First-principles data

## strontium copper cadmium phosphide Sr₃Cu₂Cd₂P₄ [P3̄m1, #164]
r²SCAN shifted to the HSE06 gap results
refractive index extrapolated to infinite wavelength: 3.11
high-frequency relative permittivity: 9.67
real refractive index (589 nm): 3.78
long-wavelength birefringence: 0.188
optical anisotropy Δn (589 nm): 0.327
E_onset (direct absorption, α = 1/μm): 1.81 eV

## LiV₄OF₁₁ [P1, #1]
r²SCAN+U shifted to the HSE06 gap results
refractive index extrapolated to infinite wavelength: 1.77
high-frequency relative permittivity: 3.13
real refractive index (589 nm): 2.03
long-wavelength birefringence: 0.377
optical anisotropy Δn (589 nm): 0.633
E_onset (direct absorption, α = 1/μm): 2.21 eV

## rubidium magnesium mercury chloride Rb₃Mg₂HgCl₉ [P3̄m1, #164]
r²SCAN+rVV10 shifted to the HSE06 gap results
refractive index extrapolated to infinite wavelength: 1.74
high-frequency relative permittivity: 3.03
real refractive index (589 nm): 1.77
long-wavelength birefringence: 0.001
optical anisotropy Δn (589 nm): 0.000
Abbe number (ν_d): 32

## Ni₂Mn₃W(PO₄)₆ [P1, #1]
r²SCAN+U shifted to the HSE06 gap results
refractive index extrapolated to infinite wavelength: 1.91
high-frequency relative permittivity: 3.66
real refractive index (589 nm): 1.97
long-wavelength birefringence: 0.057
optical anisotropy Δn (589 nm): 0.081
E_onset (direct absorption, α = 1/μm): 1.53 eV

## Sr2ZnHfS5 [Cmc21]
r²SCAN shifted to the HSE06 gap results
refractive index extrapolated to infinite wavelength: 2.40
high-frequency relative permittivity: 5.78
real refractive index (589 nm): 2.58
long-wavelength birefringence: 0.113
optical anisotropy Δn (589 nm): 0.197
E_onset (direct absorption, α = 1/μm): 2.42 eV

## RbLiPbSe2 [C2/m]
r²SCAN+rVV10 shifted to the HSE06 gap results
refractive index extrapolated to infinite wavelength: 2.32
high-frequency relative permittivity: 5.38
real refractive index (589 nm): 2.57
long-wavelength birefringence: 0.108
optical anisotropy Δn (589 nm): 0.256
E_onset (direct absorption, α = 1/μm): 2.22 eV

## Rb₂(N₃)Br [P4/mbm, #127]
r²SCAN+rVV10 shifted to the HSE06 gap results
refractive index extrapolated to infinite wavelength: 1.72
high-frequency relative permittivity: 2.96
real refractive index (589 nm): 1.75
long-wavelength birefringence: 0.204
optical anisotropy Δn (589 nm): 0.226
Abbe number (ν_d): 32

## rubidium strontium protactinium telluride Rb₃Sr₂PaTe₆ [C2/m, #12]
r²SCAN shifted to the HSE06 gap+SOC results
refractive index extrapolated to infinite wavelength: 2.29
high-frequency relative permittivity: 5.24
real refractive index (589 nm): 2.61
long-wavelength birefringence: 0.077
optical anisotropy Δn (589 nm): 0.170
E_onset (direct absorption, α = 1/μm): 2.16 eV

## rubidium sodium gold arsenide Rb₃NaAu₂As₂ [Pm, #6]
r²SCAN+rVV10 shifted to the HSE06 gap results
refractive index extrapolated to infinite wavelength: 2.73
high-frequency relative permittivity: 7.45
real refractive index (589 nm): 3.63
long-wavelength birefringence: 0.624
optical anisotropy Δn (589 nm): 1.525
E_onset (direct absorption, α = 1/μm): 1.70 eV

## potassium thallium uranium chloride KTl₂UCl₆ [C2/m, #12]
r²SCAN+U shifted to the HSE06 gap results
refractive index extrapolated to infinite wavelength: 1.79
high-frequency relative permittivity: 3.21
real refractive index (589 nm): 1.85
long-wavelength birefringence: 0.022
optical anisotropy Δn (589 nm): 0.024
E_onset (direct absorption, α = 1/μm): 2.85 eV

## Tl₂HfCl₄F₂ [C2/m, #12]
r²SCAN+rVV10 shifted to the HSE06 gap results
refractive index extrapolated to infinite wavelength: 1.94
high-frequency relative permittivity: 3.76
real refractive index (589 nm): 1.98
long-wavelength birefringence: 0.133
optical anisotropy Δn (589 nm): 0.152
Abbe number (ν_d): 29

## rubidium copper cadmium fluoride Rb₄CuCd₃F₁₂ [I4/mmm, #139]
r²SCAN shifted to the HSE06 gap results
refractive index extrapolated to infinite wavelength: 1.48
high-frequency relative permittivity: 2.18
real refractive index (589 nm): 1.49
long-wavelength birefringence: 0.007
optical anisotropy Δn (589 nm): 0.007
Abbe number (ν_d): 86